DFT results

DFT (PBEsol) gives Chevrel-phase SnMo<sub>6</sub>S<sub>8</sub> (uniaxial strain ∥ [0001]: +1.6%, transverse dimensions constant) (remark: doubtful) an electronic density of states near the Fermi level (within about 0.4 eV) of 0.473 states/eV per atom.